First-principles data

| compound | space group | system | method | mean density of states in a window of roughly ±0.2 eV centred on EF [states/eV per atom] | E(ε) − E(0) [meV atom⁻¹] | shear stress component [GPa] |
|---|---|---|---|---|---|---|
| Pt3Ir | P4/mmm | [100]–[001] shear strain: +1.2% | rev-vdW-DF2 | 1.652 | 0.812 | 1.448 |